DFT results

The (100) surface of WMoCr in P4/nmm (7.6 Å film) was studied in PBEsol, where its surface energy per unit area equals 3.69 J/m². Within r2SCAN+rVV10, the (100) surface of barium palladium phosphide BaPd2P4 in I4/mmm, no. 139 (13.6 Å thick film) (remark: doubtful: it includes the strain energy of another functional's geometry) is found to have a surface energy per unit area of 0.74 J/m².